Compound & Space group & Theory & Result \\
\hline
eldfellite (NaFeS$_2$O$_8$) & - & r²SCAN+U & mean phonon frequency (Na) 145 cm-1; mean phonon frequency (Fe) 242 cm-1; mean phonon frequency (S) 682 cm-1; mean phonon frequency (O) 513 cm-1 \\
rhombohedral SnZnAsP & R3m & r²SCAN & mean phonon frequency (Zn) 140 cm-1; mean phonon frequency (Sn) 136 cm-1; mean phonon frequency (As) 170 cm-1; mean phonon frequency (P) 283 cm-1 \\